| Crystal | Symmetry | expt. | Method | Remark | Net moment [μB per atom] |
|---|---|---|---|---|---|
| trigonal Sr3Ga4O6S3 | P312 | - | r²SCANh | - | 0.00 |
| monoclinic Mg3MnScN4 (magnesium manganese scandium nitride) | P2/m | - | r2SCAN meta-GGA | - | 0.00 |
| monoclinic GeV3OS4 | P2/m | - | r²SCAN+rVV10 | the magnetic order is undecided | 0.34 |
| tetragonal SrCaS2 (strontium calcium sulfide) | P4/nmm | - | r2SCAN meta-GGA | - | 0.00 |
| orthorhombic Cs-Au compound Cs2Au3 | Immm | - | r2SCAN meta-GGA | - | 0.00 |
| trigonal Fe2CuGe (iron copper germanide) | P-3m1 | - | r2SCAN meta-GGA | - | 1.26 |
| trigonal La3FeAl2O9 (lanthanum iron aluminum oxide) | P-3c1 | - | r²SCAN+U | - | 0.00 |
| rhombohedral Li2Al2VO5 (lithium aluminum vanadium oxide) | R3m | - | r²SCAN+U | - | 0.00 |
| TiMn3Si8B48 | P1 | - | r2SCAN meta-GGA | - | 0.00 |
| tetragonal Y-Th-Co compound YThCo2 | I41md | - | r2SCAN meta-GGA | - | 0.00 |
| HfCo3 | R-3m | HfCo3 (C15, Fd-3m): saturation moment per atom 0.09 μB | r2SCAN meta-GGA | - | 0.92 |
| IrV2O5 | P1 | - | r²SCAN+U | - | 0.50 |